crystal & symmetry & functional & result \\
\hline
W$_3$TeO$_{12}$ & P1 & HSE06 & theoretical band gap with spin-orbit coupling 3.32 eV \\
NiPtBe$_2$ & Fm$\bar{3}$m & r²SCAN & volume 10.1 Å³ per atom \\
Ba6Fe7O16Cl & I-42d & r²SCAN+U+rVV10 & volume 18.7 Å³ per atom \\
LiMgZnInO4 & I-4m2 & r²SCAN & energy of formation -2.09 eV per atom \\